DFT results

compound & case & functional & remark & result \\
\hline
P substituting for Si at the IrSi(001)/Si(111) interface & 1.3×10¹⁴ per cm² & DFT-HSE06 & an idealized interface; the same calculation in r2SCAN failed its lab check & electron injection barrier at the contact 0.26 eV; Φ$_{Bp}$ 0.89 eV \\
C2/c K2PaF7(11-1) on I-42m Cu2WS4(001) & - & r2SCAN+rVV10 & - & interface separation energy 0.19 J m⁻²; shortest interfacial contact distance 3.10 Å; interface dipole potential -0.10 eV \\
Ba$_2$Nb$_5$O$_9$ (001) (P4/mmm)/CaZn$_2$P$_2$ (0001) (P$\bar{3}$m1) interface & - & r2SCAN+rVV10 & this method failed a lab check: work of separation & interface separation energy 0.82 J m⁻² \\
La$_{0.6}$Hf$_{0.4}$O$_{1.46}$N$_{0.16}$/4H-SiC & - & dielectric-dependent PBE0 & a learned potential made the glass & theoretical E$_g$,ins 4.579 eV \\